DFT results

compound; symmetry; case; theory; remark; result
AlSc₂LaO₆; R3, rhombohedral; -; PBEsol; -; "average high-frequency dielectric constant 4.747; direction-averaged n(0) 2.179; birefringence n∥ − n⊥ relative to the optic axis -0.129"
(110)-oriented Tl₂MgCl₄ surface; C2/m, monoclinic; 10.8 Å thin film; WC; -; VBM depth below vacuum 6.15 eV
YHBrI; P-3m1, trigonal; atomically thin sheet, thickness of 3 layers; rVV10; doubtful; VBM depth below vacuum 6.09 eV
cesium calcium iodide (CsCaI₃); R-3c, rhombohedral; (10-10) facet, 10.0 Å thin film; HSE06; -; calculated lowest direct band-gap energy E_dir 4.798 eV
InCu₄Pd; F-43m, cubic; Ga at the In position (Ga_In), 1 in every 4 substituted; r²SCAN; -; "lattice constant a 6.840 angstrom; average distance from the dopant site to its 16 nearest neighbors 2.842 angstrom; change in cell volume per atom -1.304 %"
(100)-oriented Ag₂KPSe₄ surface; I-42m, tetragonal; 10.3 Å thin film; r2SCAN+rVV10; -; VBM depth below vacuum 4.78 eV
FeMn₃; -; slab model of the (0001) surface, ~12 Å thick ({0001} of the parent hexagonal lattice), outermost Fe replaced by Ni; HISS; -; work function 4.25 eV
In₃Ag₁₃; Amm2, orthorhombic; Si at the In position (Si_In) (next to 11 Ag and 1 In), 1 in every 6 substituted; PBEsol; -; substitution energy 0.80 eV
(001)-oriented AlNi₄ surface; I4/m, tetragonal; 3.5 Å thin film; r2SCAN+rVV10; -; electronic density of states near the Fermi level (within about 0.2 eV) 1.405 states/eV per atom
(001)-oriented VGe₂O₆ surface; C2/c, monoclinic; 10.4 Å thin film; PBEsol; -; work function 6.92 eV
manganese selenide (MnSe); P6₃/mmc, hexagonal; (11-20) facet, 3.8 Å thin film; PET-OMat-S (machine-learned potential); not the ground state; surface energy 0.17 J/m2
Ti3Ir2CuGaAl2; Amm2; neutral Ga-on-Al antisite, 27-atom cell, from the pure elements; PBEsol; -; ΔEf 0.05 eV
(11-20)-oriented IrLaAs₂ surface; R-3m, rhombohedral; 10.2 Å thin film; GAM; -; electronic density of states near the Fermi level (within about 0.2 eV) 0.521 states/eV per atom
Bi₂CdRa₂; Ibam, orthorhombic; -; r²SCAN; -; "calculated widest band gap in the vicinity of the Fermi level 0.552 eV; calculated HOMO-LUMO energy gap ΔEHL 0.552 eV"
Ba2LaRuO6; P-1; Y substituting for Ba, 1 in 6; HSE06; "not the ground state; doubtful: it includes the strain energy of another functional's geometry"; substitution energy -0.97 eV
Cu₂Ca₃O₄Br₂; I4/mmm, tetragonal; atomically thin sheet, 1-layer-thick film; HSE06+D3(BJ); -; work function 5.81 eV
BeCdGe2As4; I-4; -; HSE06; -; cell volume per atom 22.4 A^3/atom
Ga₂TeS; P-3m1, trigonal; atomically thin sheet, 1-layer-thick film; HSE06+D3; doubtful; VBM depth below vacuum 5.25 eV
(001)-oriented Au₂Ni₄Si₇ surface; C2/m, monoclinic; 7.5 Å thin film; PBEsol; -; surface energy 2.02 J/m2
Mo₂S₂SeTe; C2/m, monoclinic; atomically thin sheet, thickness of 2 layers; r2SCAN+D3(BJ); -; cleavage energy Ecl 0.46 J/m2
stibnite antimony sulfide; Pnma, orthorhombic; atomically thin sheet, thickness of 2 layers; r2SCAN+D3(BJ); -; "nearest-neighbor distance averaged over all atoms 2.498 angstrom; thickness d from the bottommost to the topmost atom 10.48 angstrom; average layer spacing d_avg 5.759 angstrom"
PbZnTe2; P3m1; sheet, 2 layers; rVV10; -; average electron effective mass 0.07 m0
In2F3; C2/m; (010) surface, 6.5 Å film; r²SCAN; -; surface energy 0.33 J/m2
InSbSe₃; -; Ti at the In position (Ti_In) in a sheet, 1 in every 4 substituted; HISS; -; "calculated widest band gap in the vicinity of the Fermi level 1.045 eV; calculated HOMO-LUMO energy gap ΔEHL 1.045 eV; total spin moment per cell 1 μ_B; highest spin moment of any atom 0.931 μ_B"
BaSbSe₂F; P2₁/c, monoclinic; atomically thin sheet, 1-layer-thick film; HSE06+D3; -; cleavage energy Ecl 0.24 J/m2
Zn₂HfMg; Fm-3m, cubic; Ga at the Zn position (Ga_Zn), 1 in every 16 substituted; r²SCAN; -; substitution energy -0.03 eV
Fe₃Mn₅Nb₈; Pm-3m, cubic; -; PBEsol; -; "shear sound speed (polycrystalline) 2.989 km/s; elastic Debye temperature θD 416.0 K"
CrCu₄Se₄; I-42m, tetragonal; neutral Cu-on-Cr antisite (Cu_Cr), 36-site supercell; PBEsol+DMFT; -; "largest lasting magnetic moment of any d shell in the paramagnetic regime 3.433 μ_B; largest instantaneous d-shell moment m_inst 3.719 μ_B"
(11-20)-oriented cubic tin(II) telluride surface; -; 8.9 Å thin film; LDA; doubtful: it includes the strain energy of another functional's geometry; surface energy 0.39 J/m2
CsKMoOF5; Imm2; -; HSE06; -; magnetic moment 0.11 Bohr magnetons per atom
(100)-oriented Sn₃RuY surface; I4mm, tetragonal; 4.7 Å thin film; SevenNet-l3i5 (machine-learned potential); doubtful: the cells may differ in a second way, such as a distortion that only some of them made, so their differences needn't come from the stated change; surface energy 0.54 J/m2
(100)-oriented MoWC₂ surface; Imm2, orthorhombic; 7.2 Å thin film; r²SCAN; -; "nearest-neighbor distance averaged over all atoms 2.114 angstrom; slab thickness between the outermost nuclei 5.637 angstrom; shortest nearest-neighbor distance 2.032 angstrom"